Within LAK, ordered CdS0.5Te0.5(11-20) [R3m] (slab thickness = 8.7 Å) is found to have an E_vac − E_CBM of 3.89 eV. Within DFT-r2SCAN, LaBiO3 [P2_1/c] (remark: doubtful) is found to have a harmonic average of the effective mass of holes over crystal directions of 2.028 m_0. Within r²SCAN+D3(BJ), YCu2Bi2Te2O4 [I4/mmm] is found to have a lattice parameter along the a axis of 3.890 Å and a unit-cell edge length c of 26.12 Å. Cd-site Au (Au_Cd) in BaCdS2 [Pnma] (1/8 substitution) was studied in DFT-HSE06, where its calculated widest band gap in the vicinity of the Fermi level equals 2.211 eV and its calculated HOMO-LUMO gap equals 0.000 eV. Within DFT-PBEsol, a neutral Au vacancy in LaIrAuAl5 [Imm2] (32-atom cell) is found to have a N(E) within ~0.4 eV of E_F of 0.377 states/eV per atom. IrRhNi2 [I-4m2] was studied in DFT-HSE06, where its N(E) within ~0.4 eV of E_F equals 0.759 states/eV per atom. Within MS-B86bl, a neutral Te vacancy (next to 1 Ga and 5 In) in In5Ga3Te8 [I4/mmm] (32-atom cell) is found to have a N(E) within ~0.4 eV of E_F of 0.408 states/eV per atom. Within DFT (LDA), CoPSe(001) [P2_13] (slab thickness = 5.5 Å) is found to have an E_vac − E_F of 4.94 eV. Mg3FeO4 [Pm-3m] was studied in mBEEF, where its net magnetic moment μ equals 0.50 Bohr magnetons per atom. Within HSE12s, ZrRuAl(10-10) [P-62m] (slab thickness = 14.7 Å) (remark: doubtful: it includes the strain energy of another functional's geometry) is found to have a surface formation energy of 1.90 J m⁻². A (110) thin film of PtCuAl (slab thickness of about 8 Å) was studied in DFT-PBEsol, where its calculated energy band gap equals 0.00 eV. Within DFT-PBEsol, Ti12Sn3Pb [Imm2] is found to have a bulk modulus K of 124 GPa. Within HSEsol, PtGe2(110) [Pnnm] (slab thickness = 16.9 Å) is found to have an E_vac − E_F of 4.48 eV. Within DFT-HSE06, Ta5Mo [Cmmm] is found to have a calculated energy band gap of 0.00 eV. LiMnF4(010) [P2_1/c] (slab thickness = 11.6 Å) was studied in HISS, where its largest local magnetic moment (spin contribution) equals 3.467 μB. ordered Cd0.8Zn0.2S0.8Se0.2 [R3m] was studied in OFR2 (remark: doubtful: it includes the strain energy of another functional's geometry), where its formation energy equals -0.74 eV per atom.